Computed values

* amorphous SnO2, one Kr atom: r²SCAN on r²SCAN+rVV10 geometries (remark: not checked against measurements; a learned potential made the glass; in some cells a lower path may be missing, or what the saddle joins is unconfirmed, or one of the path's saddles is unconfirmed, so the barrier may be too low, or the top is approximate, as no saddle converged) barrier to permeation (highest point of the easiest path through the glass, relative to the free gas, median over 5 cells) 6.38 eV, barrier to diffusion (highest point of the easiest path through the glass, relative to the lowest site, median over 5 cells) 3.57 eV
* TiSi2O6 in non-crystalline form, one NH3 molecule, at one cell's bottleneck, in a ring of 1 Ti, 5 Si and 6 O atoms, centred 1.66 Å from the nearest atom of the undisturbed glass, closest contact H to O 1.76 Å: r²SCAN on r²SCAN+rVV10 geometries (remark: not checked against measurements; a learned potential made the glass; one of the path's saddles is unconfirmed, so the barrier may be too low; a lower path may be missing) barrier to permeation (highest point of the easiest path through the glass, relative to the free gas) 0.55 eV, barrier to diffusion (highest point of the easiest path through the glass, relative to the lowest site) 1.33 eV